Calculated properties

When diffusion of the Al vacancy along the Σ9 (221)[1-10] symmetric tilt grain boundary in CsCl-type RuAl is calculated with r2SCAN (remark: not checked against measurements; not relaxed in its magnetic state), the lowest-direction migration energy relative to bulk is -0.99 eV and the migration barrier in the easiest direction minus the bulk's, plus the segregation energy is -2.13 eV. We ran PBEsol on diffusion of the Co vacancy along the coincidence interface of B20 CoSi(001) with Ti-terminated TiN(111) (lattices matched 6:15 by surface cells, in-plane rotation 0°, TiN lattice strained to fit by 1.5% and -2.4%) (remark: the same calculation in r2SCAN missed its lab check; an idealized interface; not relaxed in its magnetic state; the saddle's electronic state is unsure; the interface was relaxed in a higher electronic state) and found that its lowest-direction migration energy relative to bulk is -0.47 eV and its migration barrier in the easiest direction minus the bulk's, plus the segregation energy is -0.70 eV.